Crystal, System, Functional, Remark, Result
amorphous indium-gallium oxide (1:2 In:Ga), "O atom (bonded to 1 In and 2 Ga at 1.82 to 2.33 Å), defect-free, quenched sample 8", r2SCAN with semicore states, such values missed their lab check; a learned potential made the glass, ¹⁷O C_Q 6.08 MHz
amorphous In-Ga oxide (In:Ga = 2:1), "O atom (bonded to 3 In and 1 Ga; 3.33 Å from the defect) at interstitial H (charge -1; as H on metal; nearest metals In at 1.9 Å, In at 2.0 Å, In at 2.3 Å, Ga at 3.2 Å and In at 3.3 Å)", r²SCAN, such values missed their lab check; a learned potential made the glass; usually not the lowest form at this charge, ¹⁷O C_Q -2.62 MHz; EFG asymmetry parameter η 0.47
a-InGaZnO (In:Ga:Zn = 1:3:6), "O atom (bonded to 2 Ga and 1 Zn; 3.66 Å from the defect) at an O vacancy with one H 2.3 Å away (charge -1; as H on metal; the missing O was bonded to 1 Ga and 3 Zn; the metals nearest to the vacant site are Ga at 1.5 Å, Zn at 1.7 Å, Zn at 1.7 Å, Zn at 2.6 Å and In at 3.4 Å)", LAK on r2SCAN geometries, "such values missed their lab check; a learned potential made the glass; metals trap two of the electrons, and in HSE06 such forms are almost never as stable as charge +1", ¹⁷O C_Q 4.34 MHz
amorphous In-Ga-Zn oxide (In:Ga:Zn = 1:2:1), "O atom (bonded to 1 In and 2 Ga at 1.86 to 2.14 Å), defect-free, quenched sample 6", LAK on r2SCAN geometries, such values missed their lab check; a learned potential made the glass, ¹⁷O C_Q 5.04 MHz
a-InGaZnO (In:Ga:Zn = 2:1:2), "O atom (bonded to 2 In and 1 Ga; 2.15 Å from the defect) at interstitial H (charge +1; as a hydroxyl; nearest metals Ga at 2.4 Å, Zn at 2.4 Å, Ga at 2.9 Å, Zn at 3.0 Å and In at 3.3 Å)", LAK on r2SCAN geometries, such values missed their lab check; a learned potential made the glass, ¹⁷O C_Q 4.46 MHz
amorphous In-Ga-Zn oxide (In:Ga:Zn = 2:3:1), "O atom (bonded to 1 In and 3 Ga at 1.87 to 2.29 Å), defect-free, quenched sample 4", r2SCAN with semicore states, such values missed their lab check; a learned potential made the glass, ¹⁷O C_Q 2.14 MHz
amorphous indium-gallium oxide (1:5 In:Ga), "O atom (bonded to 3 Ga at 1.86 to 1.91 Å) (the lower in coupling of 2 such), defect-free, quenched sample 8", LAK on r2SCAN geometries, such values missed their lab check; a learned potential made the glass, ¹⁷O C_Q 4.80 MHz
a-InGaZnO (In:Ga:Zn = 3:1:1), "O atom (bonded to 3 In and 1 Ga at 2.06 to 2.32 Å), defect-free, quenched sample 5", LAK on r2SCAN geometries, such values missed their lab check; a learned potential made the glass, ¹⁷O C_Q -1.39 MHz
amorphous gallium-zinc oxide (1:5 Ga:Zn), "O atom (bonded to 1 Ga and 2 Zn; 2.54 Å from the defect) at interstitial H (charge -1; as H on metal; nearest metals Zn at 1.6 Å, Zn at 1.7 Å, Zn at 2.8 Å, Zn at 3.1 Å and Zn at 3.2 Å)", HSE06 on r2SCAN geometries, "such values missed their lab check; a learned potential made the glass; usually not the lowest form at this charge; includes a lasting rearrangement of the glass; the sign means little, as η is near 1", ¹⁷O C_Q -4.33 MHz
amorphous Ga-Zn oxide (Ga:Zn = 5:1), "O atom (bonded to 3 Ga; 2.95 Å from the defect) at interstitial H (charge -1; as H on metal; nearest metals Ga at 1.5 Å, Zn at 2.2 Å, Ga at 2.7 Å, Ga at 3.0 Å and Ga at 3.3 Å)", LAK on r2SCAN geometries, such values missed their lab check; a learned potential made the glass; usually not the lowest form at this charge; includes a lasting rearrangement of the glass, ¹⁷O C_Q 4.24 MHz
amorphous gallium-zinc oxide (2:1 Ga:Zn), "O atom (bonded to 3 Ga; 3.00 Å from the defect) at interstitial H (charge -1; as a hydroxyl; nearest metals Ga at 2.4 Å, Ga at 2.6 Å, Ga at 2.8 Å, Ga at 2.9 Å and Ga at 3.1 Å)", HSE06 on r2SCAN geometries, such values missed their lab check; a learned potential made the glass; metals trap two of the electrons, ¹⁷O C_Q 6.01 MHz
a-InGaZnO (In:Ga:Zn = 1:4:1), "O atom (of a hydroxyl; neighbours Ga at 1.84 Å (which has 5 O), Zn at 1.93 Å (4 O); H at 0.993 Å; 0.99 Å from the defect) at interstitial H (charge +1; as a hydroxyl; nearest metals Zn at 2.5 Å, Ga at 2.5 Å, Ga at 2.6 Å, Zn at 2.6 Å and Ga at 2.7 Å)", LAK on r2SCAN geometries, such values missed their lab check; a learned potential made the glass, ¹⁷O C_Q 6.15 MHz; EFG asymmetry parameter η 0.88
a-InGaZnO (In:Ga:Zn = 10:1:1), "O atom (bonded to 3 In at 2.07 to 2.13 Å), defect-free, quenched sample 7", LAK on r2SCAN geometries, such values missed their lab check; a learned potential made the glass, ¹⁷O C_Q 2.90 MHz
amorphous indium-gallium oxide (3:1 In:Ga), "O atom (bonded to 4 In at 2.08 to 2.23 Å), defect-free, quenched sample 5", r2SCAN with semicore states, "such values missed their lab check; a learned potential made the glass; the sign means little, as η is near 1", ¹⁷O C_Q 0.71 MHz
amorphous indium-zinc oxide (1:2 In:Zn), "O atom (bonded to 1 In and 3 Zn; 3.30 Å from the defect) at interstitial H (charge -1; as a hydroxyl; nearest metals Zn at 2.2 Å, Zn at 2.2 Å, Zn at 2.6 Å, In at 2.7 Å and In at 2.9 Å)", r²SCAN, "such values missed their lab check; a learned potential made the glass; it may ionize in a larger cell; metals trap two of the electrons, and in HSE06 such forms are almost never as stable as charge +1", ¹⁷O C_Q -1.46 MHz; EFG asymmetry parameter η 0.38
amorphous indium-zinc oxide (1:5 In:Zn), "O atom (bonded to 1 In and 3 Zn; 3.09 Å from the defect) at interstitial H (charge -1; as H on metal; nearest metals Zn at 1.6 Å, Zn at 1.9 Å, Zn at 2.1 Å, Zn at 3.0 Å and Zn at 3.1 Å)", r²SCAN, such values missed their lab check; a learned potential made the glass; usually not the lowest form at this charge, ¹⁷O C_Q -2.74 MHz; EFG asymmetry parameter η 0.23